{"compound": "Li2ScMgSnSb", "space_group": "R3m", "system": "temperature: 300, grain: 50", "method": "Boltzmann equation in PET-MAD, on a structure that the potential relaxed and DFT didn't", "orientationally averaged lattice thermal conductivity κ_lat with grain-boundary scattering (d = 50 nm, T = 300 K, ML potential, BTE) [W/m·K]": 3.11}
{"compound": "LiScSn", "space_group": "F-43m", "system": "temperature: 300, grain: 50", "method": "Boltzmann equation in PET-MAD, on a structure that the potential relaxed and DFT didn't", "orientationally averaged lattice thermal conductivity κ_lat with grain-boundary scattering (d = 50 nm, T = 300 K, ML potential, BTE) [W/m·K]": 3.74}
{"compound": "CuHgO2", "space_group": "C2/m", "system": "temperature: 300, grain: 50", "method": "Boltzmann equation in PET-OMat, on a structure that the potential relaxed and DFT didn't", "orientationally averaged lattice thermal conductivity κ_lat with grain-boundary scattering (d = 50 nm, T = 300 K, ML potential, BTE) [W/m·K]": 6.00}
{"compound": "NaCu3Sn2O6", "space_group": "C2/m", "system": "temperature: 300, grain: 50", "method": "Boltzmann equation in PET-MAD, on a structure that the potential relaxed and DFT didn't", "orientationally averaged lattice thermal conductivity κ_lat with grain-boundary scattering (d = 50 nm, T = 300 K, ML potential, BTE) [W/m·K]": 5.13}